Simulation summary

Task: estimate the DFT (PBE) result for tetragonal Ta₂ScLaO₈ in I4̄ (remark: doubtful).
Answer: m$_{h}$* (harmonic average over directions) 1.832 m_0